Within r2SCAN, a Ga atom (bonded to 4 O; 3.67 Å from the defect) at an O vacancy (charge +2; the missing O was bonded to 2 Ga and 1 Zn; nearest metals Zn at 1.7 Å, Ga at 2.6 Å, Ga at 2.8 Å, Ga at 3.6 Å and Ga at 3.7 Å) in amorphous InGaZnO4 of low density (5.24 g/cm³) (remark: not checked against measurements; a learned potential made the glass; includes a lasting rearrangement of the glass; without the cell's charged background, about 0.2 eV higher per unit of positive charge; with the core hole its sign may differ) is found to have an initial-state Ga 1s binding-energy shift (relative to its element's mean in the defect-free film) of 0.30 eV and an initial-state Ga 1s binding-energy shift (relative to the same atom without the defect) of 0.29 eV.